Computed values

r2SCAN+rVV10 predicts that Ti3RhIr8 (P2/m) has a density of states within about 0.4 eV of the Fermi energy of 0.707 states/eV per atom.
r2SCAN+D3(BJ) gives SnAgPd4(100) (C2/m) (12.6 Å slab) a surface energy per unit area of 1.9 J m-2.
N12 gives In3Rh2La2(100) (C2/m) (9.4 Å slab) a density of states within about 0.2 eV of the Fermi energy of 0.802 states/eV per atom.
SOGGA predicts that Sb substituting for S in LiAgAl2S4 (I-4) (1 in 16) has a computed width of the largest electronic gap close to EF of 1.194 eV and a computed occupied-unoccupied gap of 0.085 eV.
optB88-vdW gives W3Nb2Ta(110) (P4/mmm) (9.1 Å slab) (remark: doubtful: it includes the strain energy of another functional's geometry) a surface energy per unit area of 2.9 J m-2.
HSE12 gives HgCd3Se2S2 (Amm2) a computed band gap of 1.5 eV.
PBEsol+DMFT predicts that a neutral Ru vacancy in YMnRuC2 (I-4m2) (25-atom cell) has a highest long-lived on-site d-electron moment in the paramagnetic (PM) phase of 0.538 μB and a maximum instantaneous local moment of a d shell of 1.942 μB.
r²SCAN predicts that the (110) surface of WCrB2 (I41md) (4.3 Å film) has an average nearest-neighbor distance of 1.961 Å, a geometric slab thickness excluding atomic radii of 2.744 Å and a minimum atomic pair distance r_min of 1.729 Å.
r²SCAN gives a neutral H_i center in GaIn2ScO6 (Cm) (30-atom supercell) a largest displacement magnitude among host-lattice atoms of 0.203 Å.
r²SCAN predicts that Ga2Co(001) (Cmcm) (6.9 Å slab) has a computed band gap of 0.0 eV.
GGA-PBEsol predicts that Al6Fe5(001) (Immm) (17.7 Å slab) has a magnetization M of 0.4 μB per atom.
GGA-PBEsol gives Mn2FePtNi4 (Cmmm) (remark: doubtful: it relaxed to a cell whose proportions differ from the given one's by over 8%) a formation energy per atom of 0.0 eV per atom.